Computed values

Compound	Case	Theory	Minimum adsorbate–surface Cu–Al distance [Å]	d_min(Cu_ads-Cu_surf) [Å]	Minimum adsorbate–surface N–Al distance [Å]	Longest carbon-nitrogen bond length in the adsorbate [Å]	C–C bond distance in the adsorbate [Å]	r(Cu–N) within the adsorbate [Å]
Cu(Me-amd) adsorbed on Al/Cu-terminated θ-CuAl2(101)	Me-amd: N,N'-dimethylacetamidinate	rev-vdW-DF2	2.40	2.60	1.93	1.47	1.51	1.97